Calculated properties

Q: What does hybrid DFT (HSE06) give for KCu4S3 [P4/mmm] (+1% biaxial strain in the (001) plane) (remark: doubtful: the k-mesh, or the interpolation on it, may be too coarse)?
A: The DOS within ~0.2 eV of EF is 0.361 states/eV per atom, the strain energy is 1.128 meV/atom and the average of the two in-plane principal stresses (tension taken as positive) is 0.436 GPa.